Simulation summary

An O atom (bonded to 1 In, 1 Ga and 1 Zn; 2.62 Å from the defect) at an O vacancy (charge 0; the missing O was bonded to 1 In, 1 Ga and 1 Zn; nearest metals In at 1.5 Å, Zn at 1.7 Å, Ga at 2.7 Å, Zn at 2.9 Å and Zn at 3.5 Å) in amorphous InGaZnO4 with a low mass density of 4.75 g cm⁻³ was studied in LAK on r²SCAN geometries (remark: such values missed their lab check; a learned potential made the glass; includes a lasting rearrangement of the glass), where its ¹⁷O quadrupole coupling C_Q (eQV_zz/h) equals 4.68 MHz.
Within r2SCAN, an O atom (bonded to 2 In and 1 Ga; 3.92 Å from the defect) at interstitial H (charge -1; as a hydroxyl; nearest metals In at 2.6 Å, In at 2.7 Å, In at 3.0 Å, In at 3.0 Å and In at 3.1 Å) in amorphous oxide with a metal composition of In:Ga:Zn = 3:1:2 (remark: such values missed their lab check; a learned potential made the glass; the structure isn't a minimum in HSE06; it may ionize in a larger cell; metals trap two of the electrons, and in HSE06 such forms are almost never as stable as charge +1; includes a lasting rearrangement of the glass) is found to have a ¹⁷O quadrupole coupling C_Q (eQV_zz/h) of 5.78 MHz and a quadrupolar asymmetry of 0.46.